## Y2O2(CN2) in P6_3/mmc, #194
r²SCAN results
elastic shear modulus: 28 GPa
Young's modulus: 78 GPa

## V13Rh3 in Amm2, #38
r²SCAN results
elastic shear modulus: 82 GPa
Young's modulus: 218 GPa

## Ruddlesden-Popper Sr2TiO4
r²SCAN results
elastic shear modulus: 82 GPa
Young's modulus: 207 GPa

## LiCuIn2Se4 in I-4
r²SCAN results
elastic shear modulus: 19 GPa
Young's modulus: 50 GPa

## Y3NiAlSe7 in P6_3, #173
r²SCAN results
elastic shear modulus: 31 GPa
Young's modulus: 78 GPa

## MnNi4Al3 in R-3m, #166
r²SCAN results
elastic shear modulus: 61 GPa
Young's modulus: 163 GPa

## CuNbO3F in P-1, #2
r2SCAN+U results
elastic shear modulus: 45 GPa
Young's modulus: 117 GPa

## YCuSeS in P3m1
r²SCAN results
elastic shear modulus: 33 GPa
Young's modulus: 85 GPa